Crystal; Space group; Case; Theory; Remark; Result
(110)-oriented Fe2Co3Pt5 surface; P4/mmm, tetragonal; film thickness 5.7 Å; HSE06; doubtful: the cells may be in different spin or electronic states, so their differences needn't come from the stated change; WF 4.9 eV
Pb4SeS2; C2/m, monoclinic; -; SevenNet-l3i5 (machine-learned potential); -; "max. Γ phonon freq. (computed cell) 211.7 1/cm; E_mix (ref. Pb4S3 and Pb4Se3, both R-3m) 1.124 meV atom⁻¹"
Ge2Si7C; Imm2, orthorhombic; -; HSE06; -; "calculated largest energy gap near the Fermi level 0.491 eV; calculated energy separation between the highest filled and lowest empty states 0.491 eV"
AsP; P21/m; -; rVV10; -; mean density of states in a window of roughly ±0.4 eV centred on EF 0.180 states/eV per atom
Bi2Sb4Se3Te6; Cm, monoclinic; -; HSE12s; -; CBM effective mass 0.10 mₑ
Pb2CdS3; Immm, orthorhombic; neutral sulfur vacancy (site 2 of 2), pure-element reservoirs, 30-atom supercell; HSE06; doubtful: it includes the strain energy of another functional's geometry; E_form 2.3 eV
TaNb4Mn5; P4/mmm; (101) surface, 11.9 Å film; PBEsol; -; surface energy γ 3.5 J/m2
Ba2PtSi; Amm2, orthorhombic; aluminum-for-silicon substitution, site fraction 1/8; PBEsol; -; substitution energy 0.7 eV
NbPt6Ni2; C2/m; (100) surface, 11.0 Å film; r2SCAN; -; WF 5.1 eV
AlB2; -; (10-11) film, about 10 Å thick, with Ti for the outermost Al; PBEsol+DMFT; -; "largest local d moment surviving at long times in the paramagnet 0.211 μB; maximum short-time (τ = 0) d-shell moment 1.548 μB; quasiparticle mass enhancement 1/Z 1.148"
Na2LiPSe4; I-4; (100) surface, 14.2 Å film; HSE06; -; calculated energy band gap 2.5 eV
BaAuSn3; I4mm; In substituting for Au, 1 in 5; LDA; -; mean density of states in a window of roughly ±0.4 eV centred on EF 0.367 states/eV per atom
Hf3Se2Te4; P3m1, trigonal; -; r²SCAN+D3(BJ); doubtful; mean density of states in a window of roughly ±0.4 eV centred on EF 0.149 states/eV per atom
(010)-oriented ordered Si0.5Ge0.25Sn0.25 surface; Fmm2, orthorhombic; H-passivated thin film, t = 9.7 Å; HSE06; -; calculated energy band gap 1.2 eV
BaPbF6; R-3m, rhombohedral; neutral fluorine vacancy, cell size N_atoms = 24; PBEsol+D3(BJ); -; "net spin magnetic moment per cell 1 μB; maximum local spin moment 0.259 μB"
CaMgSn6; P4/mmm, tetragonal; neutral calcium vacancy, cell size N_atoms = 32; r²SCAN+SOC; -; mean density of states in a window of roughly ±0.4 eV centred on EF 0.436 states/eV per atom
(11-20)-oriented Pd3Ni4 surface; R3m, rhombohedral; film thickness 6.6 Å; PBEsol; -; "mean density of states in a window of roughly ±0.2 eV centred on EF 1.709 states/eV per atom; spin polarization around the Fermi energy -70.12 %; maximum local spin moment 0.932 μB"
(11-20)-oriented CoCu6Al surface; R-3m, rhombohedral; film thickness 10.1 Å; PBEsol; -; WF 4.9 eV
(100)-oriented Ta6VFe surface; I4/mmm, tetragonal; film thickness 4.5 Å; GAM; -; mean density of states in a window of roughly ±0.2 eV centred on EF 1.529 states/eV per atom
HfRhCoIn; I-4m2; Cu substituting for Co, 1 in 8; PBEsol; -; "mean density of states in a window of roughly ±0.4 eV centred on EF 0.557 states/eV per atom; spin polarization around the Fermi energy 3.01 %; net spin magnetic moment per cell 2.006 μB; maximum local spin moment 1.044 μB"
Bi2Sb2S3Te3; Pm, monoclinic; -; PBEsol+D3(BJ); doubtful: it includes the strain energy of another functional's geometry; ΔHf -0.2 eV atom⁻¹
PdSe2; Pa-3; Re substituting for Pd, 1 in 8; HSE06; -; substitution energy 0.2 eV
(11-20)-oriented AcTlSe2 surface; R-3m, rhombohedral; film thickness 4.5 Å; HSE06; -; ionization potential 5.1 eV
(110)-oriented PuRu surface; Pm-3m, cubic; film thickness 11.7 Å; PET-OMat-S (machine-learned potential); -; surface energy γ 1.0 J/m2